Simulation summary

Task: estimate the PBEsol, from the Fermi surface result for ruthenium iridium boride (RuIr₃B) [No. 156].
Answer: direction-averaged plasma frequency 6.95 eV

Q: What does r2SCAN+rVV10, from the Fermi surface give for LiLaGe2 [Pnma]?
A: The direction-averaged plasma frequency is 2.05 eV.

Task: estimate the r2SCAN, from the Fermi surface result for iron platinum germanide (Fe₂PtGe) [No. 216].
Answer: direction-averaged plasma frequency 5.68 eV

Q: What does r2SCAN, from the Fermi surface give for intermetallic CsTl₇ [No. 166]?
A: The direction-averaged plasma frequency is 3.35 eV.

Q: What does r2SCAN+rVV10, from the Fermi surface give for yttrium ruthenium nitride (Y₇Ru₂N₄) [No. 139]?
A: The direction-averaged plasma frequency is 3.46 eV.

Task: estimate the r2SCAN, from the Fermi surface result for intermetallic Ru₂Al₃ [No. 139].
Answer: direction-averaged plasma frequency 4.40 eV

Task: estimate the r2SCAN+rVV10, from the Fermi surface result for intermetallic CaAu [No. 63].
Answer: direction-averaged plasma frequency 4.94 eV

Task: estimate the r2SCAN, from the Fermi surface result for Y2WRuB4 [P21/m].
Answer: direction-averaged plasma frequency 1.86 eV

Task: estimate the r2SCAN, from the Fermi surface result for SrPa2Pt3P3 [P-6m2].
Answer: direction-averaged plasma frequency 1.33 eV

Task: estimate the r2SCAN+rVV10, from the Fermi surface result for PtBi2 [P31m].
Answer: direction-averaged plasma frequency 3.29 eV

Task: estimate the PBEsol, from the Fermi surface result for zirconium nickel phosphide (ZrNiP) [No. 62].
Answer: direction-averaged plasma frequency 2.44 eV

Q: What does r2SCAN+rVV10, from the Fermi surface give for LiZn2 [P63/mmc]?
A: The direction-averaged plasma frequency is 8.23 eV.

Task: estimate the r2SCAN+rVV10, from the Fermi surface result for strontium niobium oxide (Sr₂Nb₅O₉) [No. 123].
Answer: direction-averaged plasma frequency 3.11 eV

Task: estimate the r2SCAN, from the Fermi surface result for yttrium indium arsenide (Y₅In₂As) [No. 63].
Answer: direction-averaged plasma frequency 1.23 eV

Q: What does PBEsol, from the Fermi surface give for barium molybdenum arsenide (Ba₂Mo₃As₃) [No. 187]?
A: The direction-averaged plasma frequency is 1.71 eV.

Task: estimate the r2SCAN+rVV10, from the Fermi surface result for sodium calcium palladium nitride (NaCa₃Pd₄N₄) [No. 123].
Answer: direction-averaged plasma frequency 5.16 eV

Task: estimate the r2SCAN, from the Fermi surface result for intermetallic Y₂Ni₂Al [No. 71].
Answer: direction-averaged plasma frequency 3.84 eV

Task: estimate the r2SCAN+rVV10, from the Fermi surface result for zirconium antimonide (Zr₃Sb) [No. 121].
Answer: direction-averaged plasma frequency 1.57 eV

Q: What does r2SCAN, from the Fermi surface give for rhodium iron germanide (Rh₂FeGe) [No. 139]?
A: The direction-averaged plasma frequency is 5.22 eV.

Task: estimate the r2SCAN, from the Fermi surface result for intermetallic CsBaBi₆ [No. 166].
Answer: direction-averaged plasma frequency 2.82 eV

Q: What does r2SCAN+rVV10, from the Fermi surface give for Lu₂SbO₂ [No. 139]?
A: The direction-averaged plasma frequency is 5.05 eV.

Q: What does r2SCAN+rVV10, from the Fermi surface give for AuTe₂I [No. 51]?
A: The direction-averaged plasma frequency is 1.39 eV.

Task: estimate the r2SCAN, from the Fermi surface result for nickel aluminum germanide (Ni₂Al₂Ge) [No. 164].
Answer: direction-averaged plasma frequency 5.42 eV

Task: estimate the PBE, from the Fermi surface result for yttrium scandium germanide (Y₃Sc₂Ge₃) [No. 193].
Answer: direction-averaged plasma frequency 1.67 eV

Task: estimate the r2SCAN, from the Fermi surface result for Sc5Ge3 [P63/mcm].
Answer: direction-averaged plasma frequency 1.69 eV

Task: estimate the r2SCAN+rVV10, from the Fermi surface result for CaTl5PbH [P4/nmm].
Answer: direction-averaged plasma frequency 4.63 eV

Task: estimate the r2SCAN+rVV10, from the Fermi surface result for lithium aluminum hydride (Li₆Al₅H₅) [No. 166].
Answer: direction-averaged plasma frequency 4.92 eV

Task: estimate the r2SCAN, from the Fermi surface result for intermetallic Li₁₃Pb₃ [No. 166].
Answer: direction-averaged plasma frequency 3.17 eV

Task: estimate the r2SCAN, from the Fermi surface result for La₂C₂I [No. 15].
Answer: direction-averaged plasma frequency 3.36 eV

Task: estimate the r2SCAN+rVV10, from the Fermi surface result for calcium palladium hydride (Ca₄Pd₃H₉) [No. 71].
Answer: direction-averaged plasma frequency 4.22 eV

Q: What does r2SCAN, from the Fermi surface give for yttrium nickel germanide (YNiGe₂) [No. 71]?
A: The direction-averaged plasma frequency is 3.90 eV.

Q: What does r2SCAN+rVV10, from the Fermi surface give for indium molybdenum sulfide (In₂MoS₂) [No. 164]?
A: The direction-averaged plasma frequency is 4.80 eV.